Calculated properties

compound; case; method; remark; result
O vacancy near the HfO2/Ga-terminated GaAs(001) interface; 0.4 Å into the amorphous HfO2 from interface 2, the lower cation-terminated (001) face of GaAs against HfO2, at a site bonded to 2 Ga + 1 Hf; HSE; "one site in one model; a lower structure may be missing; this method missed its lab check"; effective correlation energy U (charge +1) -0.60 eV
Cu replacing Si at the coincidence heterointerface of CoSi(001) in the B20 structure and the Ti-terminated (111) face of TiN; substituting for Si 1.6 Å from the interface plane, one solute atom per 1.15 nm², matched at 6:15 surface cells, rotated by 0°, TiN strained by 1.5% and -2.4%; r²SCAN; "not checked against measurements; an idealized interface, with no sites tried inside the TiN; r2SCAN probably overstates its magnetism; the host has moments that may be an artifact; the interface was relaxed in a higher electronic state"; segregation energy from a substitutional site in bulk CoSi (negative if bound) -0.56 eV
amorphous In-Ga-O with In:Ga = 1:5; "O atom (bonded to 1 In and 2 Ga; 3.02 Å from the defect) at interstitial H (charge -1; as H on metal; nearest metals Ga at 1.6 Å, Ga at 2.3 Å, Ga at 2.4 Å, Ga at 2.8 Å and Ga at 3.0 Å)"; LAK on r2SCAN geometries; "such values missed their lab check; a learned potential made the glass; usually not the lowest form at this charge"; quadrupole coupling C_Q of ¹⁷O 4.25 MHz
α-quartz SiO2(0001) with 9.7 geminal silanols per nm², after adding 5.6 HCl per nm²; one impact of a neutral 25 eV Ar atom, incident along the normal, on a line that passes 1.41 Å from Cl 2.6 Å above the top and 1.92 Å from H 2.7 Å above the top, slab at 0 K, depths below the host's highest atom, negative above it; r2SCAN molecular dynamics; "the total energy wasn't well conserved; one trajectory, not a mean"; "kinetic energy of the projectile (at 1.2 fs) 25.00 eV; kinetic energy of the projectile (at 7.1 fs) 24.87 eV; kinetic energy of the projectile (at 13 fs) 24.07 eV; kinetic energy of the projectile (at 19 fs) 20.89 eV; kinetic energy of the projectile (at 24.1 fs) 17.08 eV; kinetic energy of the projectile (at 26.7 fs) 16.03 eV"
amorphous 4:1:1 indium-gallium-zinc oxide; "In atom (neighbours O at 2.10, 2.14, 2.32, 2.33 and 2.44 Å; H at 1.85 Å; nearest metal In at 3.15 Å; 1.85 Å from the defect) at an O vacancy holding one H (charge +1; as H on metal; the missing O was bonded to 3 In; nearest metals In at 2.1 Å, In at 2.3 Å, In at 2.5 Å, In at 3.1 Å and In at 3.2 Å)"; HSE06 on r2SCAN geometries; "such values missed their lab check, which had only other elements; a learned potential made the glass; the sign means little, as η is near 1"; "quadrupole coupling C_Q of ¹¹⁵In -271 MHz; field-gradient asymmetry η 0.95"
ZnTe; point defect Pd_Zn; r2SCAN+rVV10; the spin is unsure; "unpaired electrons (charge -1) 1; unpaired electrons (charge -2) 0.0; local moment on the Pd atom (charge -1, in its PAW sphere) 0.42 μB"
acid hydrolysis of the Si–O bond in the SiO2 cluster model Si(OH)2F-OSi(OH)3 by aqueous H3O⁺; 1 further explicit water, etchant at 1 mol/L, associative path; ωB97M-V/SMD//B3LYP-D4; "this method missed its lab check; with so few waters the separated reactants lie too high, so the etchant seems too reactive"; "Gibbs energy of the third intermediate relative to the separated reactants (adduct, 25 °C) 86.5 kJ/mol; Gibbs energy of the product complex relative to the separated reactants (25 °C) 51.1 kJ/mol"
surface reaction SiH3CH3(ad) → SiH2CH3(ad) + H(ad) on the Si termination of tetragonal WSi2(112) in the presence of preadsorbed Si (14.5 atoms per nm²); 1.24 nm² cell; RPBE//rev-vdW-DF2; "not checked against measurements; the surface itself rearranges; the layer rearranges into a lower form than its reference; an adsorbed state may be short-lived; the search may have missed a lower arrangement of the layer"; reaction energy (each species adsorbed separately) -0.99 eV